- Pd2Bi3 (P63/mmc), (10-11) surface: r2SCAN meta-GGA surface energy 0.5 J/m²
- triclinic Mg16Ca7LiF48 (P1, no. 1), (011) slab: r2SCAN meta-GGA (remark: perhaps lowered by a distortion) surface energy 0.8 J/m²
- orthorhombic Sc3Sr2Ge4 (Pnma, no. 62), (010) slab: r2SCAN meta-GGA surface energy 0.9 J/m²
- LaY2IrN (Cmcm), (130) surface: r2SCAN meta-GGA surface energy 0.9 J/m²